VCoAg (Imm2), (100) surface, d_slab = 6.0 Å by DFT (PBE) (remark: doubtful) → surface energy 1.9 J/m²
t-HfO2, (100) surface, d_slab = 8.9 Å by DFT (PBE) → electron affinity 1.8 eV [experiment: HfO2 (phase not stated): electron affinity = 2.7 eV]